With GW (G0W0 from LDA), we obtain for rock-salt CaS (space group Fm-3m) a calculated energy band gap of 4.1 eV. When CaS (Fm-3m) is measured, the band gap is 4.41 eV. Calculations on Ca3La (space group Pm-3m) with PBEsol yield a calculated energy band gap of 0.0 eV.